Computed values

Q: What does r2SCAN+rVV10 give for a shorted capacitor of polar (Pca21) Hf0.5Zr0.5O2 (001) between Ti-ended TiN(111) electrodes (8 cation planes thick, ordered alloy, rock-salt TiN strained to fit the film, abrupt single-domain model, polarization counted from cubic fluorite, with Ta in place of the metal of the electrode's first plane at its top interface, polarized toward the top interface, at the interface that the polarization points away from) (remark: not checked against measurements)?
A: The areal density of O(film)–Ti(electrode) contacts is 22.7 per nm², the d$_{min}$(O_film–Ti_electrode) is 2.07 angstrom, the mean interfacial bond length between film O and electrode Ti is 2.15 angstrom, the areal density of Zr(film)–Ti(electrode) contacts is 13.9 per nm², the d$_{min}$(Zr_film–Ti_electrode) is 2.92 angstrom and the mean interfacial bond length between film Zr and electrode Ti is 3.48 angstrom.